Simulation summary

## gas-phase reaction CaCp2 → CaCp + Cp
PBE0-D3(BJ) results
length of the Ca-C bond to the dissociating ligand before dissociation: 2.615 Å
total Wiberg-Mayer bond order to the dissociating ligand: 0.38
q_Bader(leaving ligand) in the reactant: -0.76 e
vertical bond dissociation energy, electronic energy only: 412 kJ mol⁻¹